At the r2SCAN meta-GGA level, Ga<sub>5</sub>Ho<sub>3</sub>O<sub>12</sub> (Ia-3d) (temperature: 300 K) shows a median free path of the heat carriers of 160 nm, a median velocity of the phonons responsible for heat conduction of 3.3 km/s and a κ-weighted median phonon relaxation time of 35 ps.
At the r2SCAN meta-GGA level, ZnGaON (Pmc21) shows a polaron mass for holes of 2.3 m0.